First-principles data

Y3SrTe3I2 [P3m1, trigonal] by r²SCAN+rVV10 -> V/N 33.3 Å^3/atom
SnCu2CaGeTe4 [P1, triclinic] by derived from perturbation theory for the dielectric response (r²SCAN) -> average Sn BEC 6.23 e, largest principal refractive index 4.79
hexagonal nickel nitride by Meep, on r²SCAN -> polarization extinction ratio (PER) of the wire grid at 193 nm 10.2 dB, wire-grid transmission for the passed polarisation at 193 nm 22 %
SnBrF [Pnma, orthorhombic] by r2SCAN meta-GGA -> ε∞ (r2SCAN) 4.05
AlSi2ON3 [P2_1/m, monoclinic], temperature: 300, grain: 20 by r2SCAN meta-GGA -> lattice thermal conductivity along the most conductive direction at 300 K (BTE, r2SCAN) 195.69 W/(m K), lattice contribution to the thermal conductivity at 300 K (directional average, single isotope per element, r2SCAN + BTE) 120.83 W/(m K), 4ph scattering rate Γ_4ph normalised by the total rate for heat-carrying modes at 300 K (BTE with r2SCAN force constants) 2.5 %, phonon mean free path at 50% cumulative lattice thermal conductivity at 300 K (BTE, r2SCAN) 163.3 nm, lattice thermal conductivity κa at 300 K from r2SCAN BTE calculations 76.16 W/(m K), phonon thermal conductivity along b at 300 K from r²SCAN Boltzmann transport calculations 195.69 W/(m K)
double perovskite AlNaK2H6 by r²SCAN+rVV10 -> mass per unit volume 1.74 g/cm3, energy above the convex hull of competing phases -38 meV per atom, cohesive energy (E_coh) 2.43 eV per atom
Sn3PbIr4 [P-6m2, hexagonal] by a learned potential, on a structure that the potential relaxed and DFT didn't -> MLIP-relaxed volume (no DFT relaxation) 19.37 Å^3/atom, MLFF formation energy E_form of the MLFF-optimised structure without DFT re-optimisation -0.117 eV per atom, machine-learned force field energy above the hull of competing phases (MLFF-optimised geometry, not optimised by DFT) 84 meV per atom
Ti4O5N2 [P-1, triclinic], temperature: 300 by r2SCAN meta-GGA -> lattice thermal conductivity along the most conductive direction at 300 K (BTE, r2SCAN) 3.79 W/(m K), lattice contribution to the thermal conductivity at 300 K (directional average, single isotope per element, r2SCAN + BTE) 3.32 W/(m K), 4ph scattering rate Γ_4ph normalised by the total rate for heat-carrying modes at 300 K (BTE with r2SCAN force constants) 12.2 %, phonon mean free path at 50% cumulative lattice thermal conductivity at 300 K (BTE, r2SCAN) 24.4 nm, lattice thermal conductivity κa at 300 K from r2SCAN BTE calculations 3.36 W/(m K), phonon thermal conductivity along b at 300 K from r²SCAN Boltzmann transport calculations 3.23 W/(m K)